| Compound | Case | Functional | Distance from the W solute to the nearest Al atom [Å] | Distance from the W solute to the nearest Cu atom [Å] | V_Vor(W solute) [Å3] |
|---|---|---|---|---|---|
| W on a Cu site at the Σ5 (310)[001] symmetric tilt grain boundary of θ-phase CuAl2 | optimal segregation site, A = 0.91 nm² per solute atom | r²SCAN | 2.51 | 2.75 | 14.5 |